Simulation summary

[DFT (r2SCAN)] SiO₂ (silicon(IV) oxide) [P3₁21], α-quartz structure, in shear on (11-20) along [0001], other stresses relaxed (remark: the indices depend on the axes' setting, which may be turned 180° about c from the usual one): length of the most stretched Si–O bond at 10.1% shear strain = 1.624 angstrom, length of the most stretched Si–O bond at 10.5% shear strain = 1.623 angstrom
[HSE06//r²SCAN+rVV10] initially bare Ge(100), with buckled dimers (p(2×2)), after adsorbing 1.6 HF per nm², reaction HF(g) → HF(surface, split or whole), 1.28 nm² cell (remark: r2SCAN+rVV10 missed its lab check on metals): cumulative average reaction energy up to this coverage, starting from zero = -1.46 eV, ΔEr averaged over the coverage interval starting at 0.8 nm⁻² and ending at this coverage = -1.48 eV
[LAK on r²SCAN geometries] low-density non-crystalline InGaZnO₄ (mass density 4.75 g/cm³), O atom (bonded to 2 In and 1 Ga; 3.90 Å from the defect) (the lower in coupling of 2 such) at interstitial H (charge -1; as H on metal; nearest metals Ga at 1.5 Å, In at 3.0 Å, Ga at 3.2 Å, Ga at 3.4 Å and Ga at 3.5 Å) (remark: such values missed their lab check; a learned potential made the glass; usually not the lowest form at this charge): C_Q(¹⁷O) = -3.70 MHz
[DFT (r2SCAN)] RuAl [Pm-3m], (210) surface, 16.0 Å slab, relaxed in the 1×1 cell, cut between atomic planes 0.67 Å apart, with Ru outermost on one side and Al on the other, on the side cut with Al outermost, for the Al atom 1.23 Å below the outermost atom (remark: r2SCAN probably overstates the clean faces' magnetism): outward relaxation relative to the bulk-terminated position = -0.07 angstrom, lateral displacement relative to the bulk-terminated position = 0.02 angstrom, Bader effective charge Q = 1.81 e, shortest Al-Ru interatomic distance = 2.533 angstrom, atomic magnetic moment = 0.00 μB